Computed values

r2SCAN run on Ca2Pt2Ga (C2/c), (101) surface finished: WF = 3.40 eV
r2SCAN run on TmWC2 (Pnma), (102) surface finished: WF = 3.46 eV
r2SCAN run on trigonal Ti6ON (10-11) (P-31c) finished: WF = 3.22 eV
r2SCAN run on orthorhombic Sr3Ag2Ga9 (011) (Immm) finished: WF = 3.69 eV
r2SCAN run on perovskite SrCoO3 (210) finished: WF = 5.03 eV
r2SCAN run on monoclinic Ti2V3C4 (31-2) (C2/m) finished: WF = 4.03 eV
r2SCAN run on cubic Zr3Hg (321) (Pm-3n) finished: WF = 3.50 eV
r2SCAN run on cubic Y8FeNi7Bi8 (100) (F-43m) finished: WF = 3.41 eV